Co5 W1 (Cmmm), +1.2% biaxial strain parallel to (001) by DFT-r2SCAN → magnetic moment 0.95 μB per atom
strontium orthostannate (P4_2/ncm), +1.2% biaxial strain parallel to (001) by DFT-r2SCAN → volume 15.2 Å³ per atom
Ba1 Li2 P2 Sr1 (P-3m1) by DFT (LDA) (remark: without LO-TO splitting) → highest zone-center phonon 411 cm⁻¹
A7 P (R-3m), +1% uniaxial strain along [1-100], other dimensions held by N12 → density of states within about 0.2 eV of the Fermi level 0.137 states/eV per atom